We ran PBEsol on HSE06 geometries on chlorine replacing carbon paired with scandium replacing silicon in 4H-SiC (P6$_{3}$mc) (4H polytype, charge +1, spin 1/2, on the quasi-cubic site of C and the quasi-cubic site of Si, about Cs symmetry, nucleus: Si with 4 C at 1.88 to 1.90 Å, 3.31 Å from the atom with the most spin) (remark: the isotropic part lacks core polarization) and found that its Fermi-contact hyperfine coupling a for silicon-29 is -91.3 MHz and its b(²⁹Si) (A∥ = a + 2b) is -1.60 MHz.
When C on Si's site next to In on Si's site in diamond cubic Si (Fd-3m) (charge 0, spin 1/2, about Cs symmetry, nucleus: Si with 3 Si at 2.33 to 2.35 Å and 1 In at 2.56 Å, 4.05 Å from the atom with the most spin) is calculated with HSE06 hybrid DFT (remark: the cell is far too small for this state; the isotropic part lacks core polarization), the Fermi-contact hyperfine coupling a for silicon-29 is 5.45 MHz and the b(²⁹Si) (A∥ = a + 2b) is -1.74 MHz.